{"formula": "clean Mo(110)", "case": "reaction 2 SiC4H11O3* → Si2C4H13O6* + C4H9* at a full inhibitor layer of butyltrihydroxysilane (bound by Si(nBu)(OH)3 → SiC4H11O3* + ½ H2; 5.2 per nm²), 1.54 nm² cell", "xc": "r2SCAN+rVV10", "remark": "this method missed its lab check on layers' densities and losses; the products may lie far above their lowest places", "reaction energy excluding product desorption [eV]": 1.93}
{"formula": "bare TiN(100)", "case": "reaction MoO2Cl2 → MoO2Cl* + Cl* at a full inhibitor layer of benzaldehyde (bound by benzaldehyde → benzaldehyde*; 2.2 per nm²), 1.78 nm² cell", "xc": "rev-vdW-DF2//r2SCAN+rVV10", "remark": "not checked against measurements; its electronic state is in doubt; other bonds change too; the inhibitors move aside, over an unknown barrier", "reaction energy with the products still adsorbed, referenced to the separated reactants [eV]": -3.28}
{"formula": "a-MoO3 with 4.1 OH/nm² (Mo native oxide model)", "case": "reaction O-H* + Ru(tmm)(CO)3 → O-Ru(CO)3(tmm·H)* (Ru(tmm)(CO)3 = tricarbonyl(trimethylenemethane)ruthenium) at a full inhibitor layer of butylphosphonic acid (bound by BuPO3H2 + OH* → PC4H10O3* + H2O; 3.4 per nm²), less one molecule per cell,, 1.46 nm² cell", "xc": "r2SCAN+rVV10", "remark": "not checked against measurements; one patch of a glass that a learned potential made; the reference layer relaxed to a lower form", "reaction energy with the products still adsorbed, referenced to the separated reactants [eV]": 0.76}
{"formula": "clean Ru(0001)", "case": "reaction C8H20NSi* → CH2* + C7H18NSi* at a full inhibitor layer of butyl(dimethylamino)dimethylsilane (bound by SiMe2(nBu)(NMe2) → SiC8H20N* + ½ H2; 1.9 per nm²), 1.57 nm² cell", "xc": "r2SCAN+rVV10", "remark": "this method missed its lab check on layers' densities and losses; the products may lie far above their lowest places", "reaction energy excluding product desorption [eV]": -0.33}
{"formula": "amorphous Al2O3 with 7.2 OH per nm²", "case": "reaction O-H* + MoO2Cl2 → O-MoO2Cl* + HCl at a full inhibitor layer of pinacolborane (bound by HBpin + H* → BC6H12O2* + H2; 2.7 per nm²), 1.11 nm² cell", "xc": "r2SCAN+rVV10", "remark": "not checked against measurements; one patch of a glass that a learned potential made; the slab has a lower form", "reaction energy with the products still adsorbed, referenced to the separated reactants [eV]": -0.02, "ΔE_rxn (separated reactants → separated products) [eV]": 0.09}
{"formula": "amorphous SiO2 with 4.1 OH per nm²", "case": "reaction AlH3(NMe3) → AlH3* + NMe3 (AlH3(NMe3) = trihydrido(trimethylamine)aluminium), 1.45 nm² cell", "xc": "r2SCAN+rVV10", "remark": "not checked against measurements; one patch of a glass that a learned potential made; the slab has a lower form", "reaction energy with the products still adsorbed, referenced to the separated reactants [eV]": -0.30, "ΔE_rxn (separated reactants → separated products) [eV]": 0.27, "energy required to desorb the gaseous product [eV]": 0.58}
{"formula": "amorphous HfO2 surface bearing 6.7 OH groups per nm²", "case": "reaction O-H* + HfCp(OMe)3 → O-Hf(C5H5)(OMe)2* + MeOH (HfCp(OMe)3 = (cyclopentadienyl)trimethoxohafnium) at a full inhibitor layer of aniline (bound by aniline + OH* → C6H6N* + H2O; 4.2 per nm²), 1.19 nm² cell", "xc": "HSE06-D3(BJ)//r2SCAN+rVV10", "remark": "not checked against measurements; a surface atom is drawn up, over an unknown barrier; one patch of a glass that a learned potential made", "reaction energy with the products still adsorbed, referenced to the separated reactants [eV]": 0.93, "ΔE_rxn (separated reactants → separated products) [eV]": 1.39}
{"formula": "clean W(110)", "case": "reaction ZrCl4 → ZrCl3* + Cl* at a full inhibitor layer of aniline (bound by aniline → C6H6N* + ½ H2; 2.7 per nm²), 1.48 nm² cell", "xc": "rev-vdW-DF2//r2SCAN+rVV10", "remark": "not checked against measurements", "reaction energy with the products still adsorbed, referenced to the separated reactants [eV]": -1.05}
{"formula": "clean Cu(111)", "case": "reaction TiI4 → TiI3* + I*, 0.88 nm² cell", "xc": "rev-vdW-DF2//r2SCAN+rVV10", "remark": "not checked against measurements", "reaction energy with the products still adsorbed, referenced to the separated reactants [eV]": -2.32}
{"formula": "clean Co(0001)", "case": "reaction Mo(cht)(CO)3 → C10H7MoO3* + H* (by C-H scission; Mo(cht)(CO)3 = tricarbonyl(cycloheptatriene)molybdenum), 0.84 nm² cell", "xc": "optB88-vdW//r2SCAN+rVV10", "remark": "not checked against measurements; other bonds change too", "reaction energy with the products still adsorbed, referenced to the separated reactants [eV]": -2.12}